First-principles data

crystal & space group & case & method & remark & electronic density of states at the Fermi energy, N(E$_F$) [states/(eV atom)] \\
\hline
Ta (tantalum) & No. 229 & randomly placed interstitial F atoms, 12.0 per 100 lattice sites & GGA-PBEsol & not fully relaxed & 0.88 \\
Al3Sc & Pm-3m & randomly placed In atoms on Al sites, 5.8 per 100 lattice sites, or 8% of the Al sites & r²SCAN on PBEsol geometries & - & 0.31 \\